r2SCAN+rVV10 predicts that Ca4S3 (space group R-3m) has a G of 28.7 GPa, a modulus of elasticity in tension of 71.7 GPa, a Poisson's ratio of 0.25, a mass density of 2.36 g/cm³, a bulk modulus −V(∂P/∂V) of 47.9 GPa and a universal elastic anisotropy index of 0.16.
DFT (r2SCAN) gives Sr7TiN6 (space group Pbcn) a Ti–N nearest-neighbor distance of 1.94 Å and a Sr–N nearest-neighbor distance of 2.51 Å.
r2SCAN+U predicts that SrCaCrNbO6 (space group Pc) has a C44 of 102 GPa, a C55 of 97.1 GPa, a C66 of 105 GPa, a C15 of -1.5 GPa, a C25 of -2.3 GPa and a C35 of 5.4 GPa.
DFT (r2SCAN) gives Zr3Cu2Zn (space group Fd-3m) a G of 38.6 GPa, a modulus of elasticity in tension of 104 GPa, a Poisson's ratio of 0.35, a mass density of 7.43 g/cm³, a bulk modulus −V(∂P/∂V) of 118 GPa and a universal elastic anisotropy index of 0.31.
r2SCAN+rVV10 predicts that C14H8CdN4O4 (space group P21/c) has an energy above the ground-state hull of 215 meV/atom, an E_coh of 5.36 eV atom⁻¹ and a mass density of 2.18 g/cm³.
DFT (r2SCAN) predicts that FeCo4Ge (space group C2/m) has a normalized volume derivative of the magnetic moment, (V/M)(dM/dV) of 0.59 and a bulk modulus −V(∂P/∂V) of 183 GPa.
r2SCAN+U predicts that NiAlAtO6 (space group P4_2nm) has a maximum spin moment within an atomic sphere of 1.66 μ_B and a total energy of the lowest non-AM ordering minus that of the lowest AM ordering of -20 meV per magnetic atom.
r2SCAN+rVV10 predicts that Rb2BiTe2 (space group Cmc21) has a Bi spin moment magnitude (with SOC) of 0.17 μ_B.
DFT (r2SCAN) predicts that Cu6ZnSn (space group P-6m2) has a bare intraband plasma frequency ħω_p of 7.39 eV, a minimum unscreened ħω_p over polarizations of 6.93 eV, a lowest volume plasmon energy Ep of 13.03 eV, a localised surface plasmon Q factor (−ε1/ε2) for 633 nm light of 1.9, a solar absorptivity of the opaque material of 23 % and a fraction of daylight transmitted by a 10-nm-thick film of 41 %.
DFT (r2SCAN) predicts that TiMn2GaC2 (space group P6_3/mmc) has a modulus of the manganese nuclear quadrupole coupling e²Qq/h of 10.5 MHz, a frequency of the uppermost Mn NQR line of 3.14 MHz, a main component Vzz of the EFG tensor at Ga of -10.2 ×10²¹ V/m², a Ga quadrupolar asymmetry parameter ηQ of 0.00, a modulus of the gallium nuclear quadrupole coupling e²Qq/h of 42.1 MHz and a frequency of the uppermost Ga NQR line of 21.0 MHz.
DFT (r2SCAN) predicts that Sc6AlAs2 (space group P-62m) has a Sc 3d PDOS at EF (states/eV/Sc atom) of 0.63, an Al 3p PDOS at EF (states/eV/Al atom) of 0.12, an As 4s PDOS at EF (states/eV/As atom) of 0.002 and an As 4p PDOS at EF (states/eV/As atom) of 0.043.
DFT (r2SCAN) gives SrF2 (strontium fluoride) (space group P-62m) an enthalpy of formation of -4.21 eV atom⁻¹. As measured, SrF2 (Fm-3m) has a formation enthalpy of -289 kcal/mol (298 K).